DFT results

1. HfSn4SSe9, As substituting for Se (site 2 of 9) in a sheet, 1 in 18: r²SCAN+rVV10 substitution energy 2.28 eV
2. scheelite-type CsTcO4 (space group I41/a): DFT-HSE06 calculated smallest direct gap 5.346 eV
3. Ga₃AlCd₄Y₄ (space group Imm2): PET-OMat-S (machine-learned potential) (remark: doubtful: the cell and its end members may not have kept one structure) energy of mixing from YCdAl and YCdGa in the P63/mmc structure -1.127 meV/atom
4. Mg2PbF6 (space group P-31m): SevenNet-0+D3(BJ) (machine-learned potential) shear modulus (Hill average) 27.22 GPa, Young's modulus (Hill average) 70.50 GPa, elastic constant C11 100.4 GPa, elastic constant C12 41.66 GPa, elastic constant C13 42.13 GPa, elastic constant C33 70.70 GPa